PBEsol run on epitaxial V lattice-matched in-plane to TiN(111), with a full layer of O at the positions of the next N atoms (remark: the same calculation in r2SCAN+rVV10 missed its lab check on wetting; the program warned about an electronic state; an idealized termination) finished: binding energy per atom of the first monolayer relative to free atoms (positive = bound) = 4.25 eV
rev-vdW-DF2 run on pseudomorphic Nb on Pt(110) (remark: the same calculation in r2SCAN+rVV10 missed its lab check on wetting; the program warned about an electronic state) finished: binding energy per atom of the first monolayer relative to free atoms (positive = bound) = 8.22 eV
PBEsol run on pseudomorphic Pb on monolayer WSe2 (remark: the same calculation in r2SCAN+rVV10 missed its lab check on wetting; the program warned about an electronic state) finished: binding energy per atom of the first monolayer relative to free atoms (positive = bound) = 2.82 eV
PBEsol run on pseudomorphic V/Fe(100) (remark: the same calculation in r2SCAN+rVV10 missed its lab check on wetting; the program warned about an electronic state) finished: binding energy per atom of the first monolayer relative to free atoms (positive = bound) = 6.12 eV
rev-vdW-DF2 run on pseudomorphic Nb/Al(100) (remark: the same calculation in r2SCAN+rVV10 missed its lab check on wetting; the program warned about an electronic state) finished: binding energy per atom of the first monolayer relative to free atoms (positive = bound) = 6.75 eV
rev-vdW-DF2 run on pseudomorphic Ni/Au(110) (remark: the same calculation in r2SCAN+rVV10 missed its lab check on wetting; the program warned about an electronic state; includes a change of the substrate itself; a form with a torn or sheared substrate is lower) finished: binding energy per atom of the first monolayer relative to free atoms (positive = bound) = 4.16 eV
r2SCAN+rVV10 run on pseudomorphic Co/Ag(100) (remark: this method missed its lab check on wetting) finished: binding energy per atom of the first monolayer relative to free atoms (positive = bound) = 3.64 eV, energy per film atom to move the first monolayer from on top of the substrate to just below its top layer = -0.39 eV
PBEsol run on pseudomorphically strained Pb thin film on an adsorbate-free TaC(100) substrate (remark: the same calculation in r2SCAN+rVV10 missed its lab check on wetting; the program warned about an electronic state) finished: binding energy per atom of the first monolayer relative to free atoms (positive = bound) = 3.33 eV